DFT results

At the DFT-PBE level, NaYC2O6 (space group C2) shows a lattice parameter a of 6.995 Å, a unit cell dimension b of 5.100 Å and a c-axis lattice parameter of 7.516 Å.